Computed values

PBEsol on rescaled r²SCAN geometries predicts that the Si-N pair (Si on Mo's site and interstitial N) in Mo (Im-3m) (108-site supercell, 2.72 Å apart, sharing no host neighbours, N beside 5 Mo) (remark: not checked against measurements; the interaction reaches far, so further shells and periodic images may matter) has a pair binding energy (positive when binding is favorable) of -0.348 eV.

DFT-r2SCAN gives the Ag_Cu + B_i defect complex in Cu (Fm-3m) (supercell of 108 sites, pair distance 2.93 Å, 3 shared host neighbours, B with 6 neighbouring Cu) (remark: not checked against measurements; the lone B has another site of nearly the same energy) a pair binding energy (positive when binding is favorable) of 0.106 eV.

DFT-r2SCAN predicts that an interstitial hydrogen atom paired with a substitutional sulfur atom on the ruthenium site in Ru (P6_3/mmc) (4.29 Å pair in a 96-site cell, 1 host atom common to both first shells, H–Ru coordination number 6) (remark: not checked against measurements) has a pair binding energy (positive when binding is favorable) of -0.003 eV.